Formula; Space group; Case; Method; Remark; Result
β-Ga₂O₃; No. 12; Ba(Ga), at the 4i position with 4 O nearest neighbours at 1.85 Å on average; HSE06 hybrid DFT; -; "closest barium–oxygen distance, charge state +2 2.44 Å; magnitude of the Ba displacement from its lattice site for defect charge +2 1.06 Å; closest barium–oxygen distance, charge state -1 2.31 Å; magnitude of the Ba displacement from its lattice site for defect charge -1 0.11 Å"
Mg1 O1; -; Ba(Mg); DD-RSH-CAM; -; "closest barium–oxygen distance, charge state 0 2.37 Å; magnitude of the Ba displacement from its lattice site for defect charge 0 0.00 Å"
sinoite (Si₂ON₂); -; Ba(Si); DD-RSH-CAM; this charge state isn't settled; "closest barium–oxygen distance, charge state 0 2.25 Å; magnitude of the Ba displacement from its lattice site for defect charge 0 2.39 Å; closest barium–oxygen distance, charge state -1 2.28 Å; magnitude of the Ba displacement from its lattice site for defect charge -1 2.20 Å; closest barium–oxygen distance, charge state -2 2.29 Å; magnitude of the Ba displacement from its lattice site for defect charge -2 1.59 Å"
PbZrO3; Pbam; Ba on Pb's site, on the 4h site with 8 O neighbours at a mean 2.73 Å; DD-RSH-CAM; this charge state isn't settled; "closest barium–oxygen distance, charge state +2 2.53 Å; magnitude of the Ba displacement from its lattice site for defect charge +2 0.45 Å; closest barium–oxygen distance, charge state 0 2.66 Å; magnitude of the Ba displacement from its lattice site for defect charge 0 0.35 Å"
ceria (CeO₂); -; Ba(Ce); r2SCAN meta-GGA; -; "closest barium–oxygen distance, charge state +2 2.56 Å; magnitude of the Ba displacement from its lattice site for defect charge +2 0.09 Å; closest barium–oxygen distance, charge state 0 2.54 Å; magnitude of the Ba displacement from its lattice site for defect charge 0 0.14 Å"
Ga1 In1 O4 Zn1; No. 160; Ba(Ga); r2SCAN meta-GGA; -; "closest barium–oxygen distance, charge state 0 2.31 Å; magnitude of the Ba displacement from its lattice site for defect charge 0 0.09 Å; closest barium–oxygen distance, charge state -1 2.39 Å; magnitude of the Ba displacement from its lattice site for defect charge -1 0.49 Å"
tetragonal SnO; -; Ba(Sn); r²SCAN+rVV10; -; "closest barium–oxygen distance, charge state 0 2.59 Å; magnitude of the Ba displacement from its lattice site for defect charge 0 0.34 Å"
MgAl₂O₄ spinel; -; Ba(Mg); r2SCAN meta-GGA; -; "closest barium–oxygen distance, charge state +1 2.20 Å; magnitude of the Ba displacement from its lattice site for defect charge +1 0.16 Å; closest barium–oxygen distance, charge state 0 2.25 Å; magnitude of the Ba displacement from its lattice site for defect charge 0 0.01 Å"
cubic Y₂O₃; No. 206; Ba(Y), substitutional site 8a, coordination number 6 with O ligands, mean bond length at the site 2.28 Å; r2SCAN meta-GGA; -; "closest barium–oxygen distance, charge state 0 2.55 Å; magnitude of the Ba displacement from its lattice site for defect charge 0 0.06 Å"
polar orthorhombic HfO₂; No. 29; Ba(Hf); DD-RSH-CAM; -; "closest barium–oxygen distance, charge state 0 2.33 Å; magnitude of the Ba displacement from its lattice site for defect charge 0 0.21 Å; closest barium–oxygen distance, charge state -1 2.33 Å; magnitude of the Ba displacement from its lattice site for defect charge -1 0.23 Å; closest barium–oxygen distance, charge state -2 2.30 Å; magnitude of the Ba displacement from its lattice site for defect charge -2 0.16 Å"